Computed values

DFT-LDA run on ThAu2Si2 in I4/mmm, (100) facet, 8.6 Å film finished: electron work function = 4.58 eV
DFT (PBEsol) run on Mg2HfZn3 in P4/mmm, (110) facet, 8.9 Å film finished: electron work function = 3.89 eV
DFT (PBEsol) run on Hf4C2AsSe in P-6m2, (11-20) facet, 5.1 Å film finished: electron work function = 3.84 eV
r²SCAN+rVV10 run on CsMo3S3 in P6_3/m, (0001) facet, 11.0 Å film finished: electron work function = 4.25 eV
WC run on W3GeSi5, thin film exposing the (110) face, about 9 Å thick finished: electron work function = 4.45 eV
r²SCAN+D3(BJ)-ATM run on Sr2Zn6Ga3 in P-62m, (10-10) facet, 13.3 Å film finished: electron work function = 3.24 eV
optB88-vdW run on Y3MnAl3Ge2 in P-62m, (10-10) facet, 11.9 Å film (remark: not the ground state) finished: electron work function = 2.85 eV
DFT (PBEsol) run on Sc4PdIn3, thin film exposing the (110) face, about 9 Å thick (on the ordered crystal's own axes), with Al for the outermost In finished: electron work function = 3.74 eV
r2SCAN meta-GGA run on CoPt5 in Cmmm, (010) surface, 5.8 Å film finished: electron work function = 5.46 eV
HSE03 run on Rh4Ni3Ge in I4/mmm, (100) facet, 3.8 Å film (remark: doubtful) finished: electron work function = 4.75 eV
vdW-DF3-opt2 run on Sc2Ni2Si in C2/c, (010) facet, 7.5 Å film finished: electron work function = 3.90 eV
r2SCAN meta-GGA run on Mg3PtPd2Ga3 in P-62m, (10-10) facet, 18.0 Å film finished: electron work function = 4.05 eV
DFT (PBEsol) run on LaRhPdSi2 in I-4m2, (100) facet, 4.1 Å film finished: electron work function = 3.93 eV
DFT (PBEsol) run on PdAl4Si in R-3m, (11-20) facet, 8.5 Å film finished: electron work function = 4.48 eV
r²SCAN+SOC run on La2Au6Al in P-3m1, (11-20) facet, 6.3 Å film finished: electron work function = 4.26 eV
r2SCAN meta-GGA run on CuGeSiP3 in Cm, (010) surface, 5.6 Å film finished: electron work function = 5.35 eV
HISS run on Zr2Sn in Pnma, (100) facet, 11.8 Å film finished: electron work function = 3.59 eV
r2SCAN meta-GGA run on Ba3Au2Ge4, (001) film, about 9 Å thick (on the ordered crystal's own axes), with La for the outermost Ba finished: electron work function = 3.88 eV
r²SCAN+D3(BJ) run on ZrTiB4 in P6/mmm, (11-20) surface, 6.2 Å film finished: electron work function = 4.24 eV
HISS run on Ta6Cr5Mn in Immm, (001) surface, 13.0 Å film finished: electron work function = 5.09 eV
r²SCAN+D3(BJ) run on TaMoS2Se2 in Pmc2_1, two-dimensional structure, 2 layers (remark: doubtful) finished: electron work function = 5.88 eV
WC run on Sc5SnTe5 in C2/m, (100) facet, 12.2 Å film finished: electron work function = 3.69 eV
HSE06 hybrid DFT run on CoPt, thin film exposing the (001) face, about 7 Å thick, with Ni for the outermost Pt (remark: doubtful) finished: electron work function = 3.65 eV
DFT-LDA run on Y2SiSe in R-3m, (11-20) facet, 8.1 Å film finished: electron work function = 3.57 eV